| compound | symmetry | functional | result |
|---|---|---|---|
| BaAuUTe3 | Cmcm, No. 63 | r2SCAN+rVV10 | magnetization 0.18 T; P(E_F) 100 % |
| Sr2Au3Ga6 | P-62m, No. 189 | r2SCAN meta-GGA | CIE L* 81; colour parameter a* 5; colour coordinate b* 4; chroma in the CIE L*a*b* colour space 6 |
| Hg2ZnSe3 | Cc | r2SCAN+rVV10 | average QTAIM atomic volume of Hg 26.6 Å³; average QTAIM atomic volume of Zn 14.9 Å³; average QTAIM atomic volume of Se 30.4 Å³ |
| Sr6ZnGa3 | P2_1/m, No. 11 | r2SCAN meta-GGA | electronic DOS at the Fermi energy 0.89 per eV per atom |